DFT results

Q: What does r2SCAN+rVV10 give for the (001) facet of AsNbO5 (#15) (remark: may be polar)?
A: The surface energy is 1.34 J/m2.

Task: estimate the r2SCAN+rVV10 result for the (110) facet of Heusler Co2MnSn.
Answer: surface energy 2.07 J/m2

Task: estimate the DFT-r2SCAN result for the (10-11) facet of MgS3Y2 (#164).
Answer: surface energy 0.80 J/m2

Task: estimate the DFT-r2SCAN result for the (120) facet of Ag2GeO3 (#19).
Answer: surface energy 0.57 J/m2

Task: estimate the r2SCAN+rVV10 result for the (0001) surface of Bi2SnTe4 (R-3m).
Answer: surface energy 0.14 J/m2

Q: What does r2SCAN+rVV10 give for the (001) facet of As3Ba3NbO (#62)?
A: The surface energy is 0.43 J/m2.

Task: estimate the r2SCAN+rVV10 result for the (10-12) facet of As2CaMg2 (#164).
Answer: surface energy 0.92 J/m2

Q: What does r2SCAN+rVV10 give for the (51-2) surface of AgZnGaS3 (Cm)?
A: The surface energy is 0.63 J/m2.

Task: estimate the DFT-r2SCAN result for the (10-12) facet of C2SiTi3 MAX phase.
Answer: surface energy 2.39 J/m2

Q: What does r2SCAN+rVV10 give for the (011) facet of Cd2In9Na3 (#71) (remark: perhaps lowered by a distortion)?
A: The surface energy is 0.68 J/m2.

Q: What does DFT-r2SCAN give for the (01-1) facet of AlO4V (#2)?
A: The surface energy is 0.60 J/m2.

Q: What does r2SCAN+rVV10 give for the (40-1) surface of PbSc2Te4 (C2/m)?
A: The surface energy is 0.37 J/m2.

Q: What does r2SCAN+rVV10 give for the (13-3) facet of monoclinic Ga2Se3?
A: The surface energy is 0.60 J/m2.

Q: What does DFT-r2SCAN give for the (110) facet of Li4O5Ti2 (#65)?
A: The surface energy is 0.87 J/m2.

Q: What does DFT-r2SCAN give for the (310) facet of Bi3Ca4 (#220)?
A: The surface energy is 0.59 J/m2.

Q: What does DFT-r2SCAN give for the (100) surface of Zr4C3 (C2/m)?
A: The surface energy is 1.43 J/m2.

Task: estimate the DFT-r2SCAN result for the (110) facet of Fe4Ge (#87).
Answer: surface energy 1.79 J/m2

Task: estimate the DFT-r2SCAN result for the (150) facet of CoFe5 (#65).
Answer: surface energy 2.66 J/m2

Task: estimate the DFT-r2SCAN result for the (111) surface of V5B6 (Cmmm).
Answer: surface energy 3.31 J/m2

Q: What does DFT-r2SCAN give for the (10-11) facet of Be2MgN2 (#164)?
A: The surface energy is 1.22 J/m2.

Q: What does DFT-r2SCAN give for the (11-26) facet of ordered Hg0.8Zn0.2Se (#160)?
A: The surface energy is 0.27 J/m2.

Task: estimate the DFT-r2SCAN result for the (111) facet of SY2 (#129).
Answer: surface energy 1.01 J/m2

Task: estimate the DFT-PBEsol result for the (111) facet of Bi2O7Ru2 pyrochlore.
Answer: surface energy 1.01 J/m2

Q: What does DFT-r2SCAN give for the (11-21) facet of MgRu6Zr5 (#164)?
A: The surface energy is 2.44 J/m2.